Calculations on the (110) facet of Pd3NiCu2 intermetallic (P4/mmm) (8.3 Å film) with HISS (remark: doubtful: the cells may be in different spin or electronic states, so their differences needn't come from the stated change) yield an electronic DOS in a window of about ±0.2 eV centered on the Fermi energy of 0.152 states/eV per atom, an electron spin polarization in an energy window around EF of -30.88 % and a maximum local spin moment of 1.628 μ_B.
With PBEsol, we obtain for Mn substituting for Sn in La5Sn3O (P63/mcm) (1 in 12) a substitution energy E_sub of 3.2 eV.
With PBEsol, we obtain for a (11-20) film of IrB (about 14 Å thick, with Rh for the outermost Ir) an electronic DOS in a window of about ±0.2 eV centered on the Fermi energy of 0.475 states/eV per atom.
With r2SCAN, we obtain for Ir3Rh3Al8 intermetallic (Pm) a V/N of 15 Å³/atom.
With r2SCAN, we obtain for Hf4SiGe3 (Pm-3m) an isotropic aggregate VS of 2.311 km/s and an elastic-constant Debye temperature TD of 285.5 K.
Calculations on the (10-11) facet of hafnium gold nitride (HfAuN) (R-3m) (12.1 Å film) with HISS (remark: doubtful: the cells may differ in a second way, such as a distortion that only some of them made, so their differences needn't come from the stated change) yield a calculated band gap of 0.6 eV.
Calculations on substitutional Tl on the Al site (Tl_Al) (4-fold site) in La2Pd4ZnAl3 intermetallic (C222) (1 in 9) with PBEsol yield a substitution energy E_sub of 0.8 eV.
With r2SCAN, we obtain for K5CsH4F2 (C2/m) an electron band mass of 1.07 m0.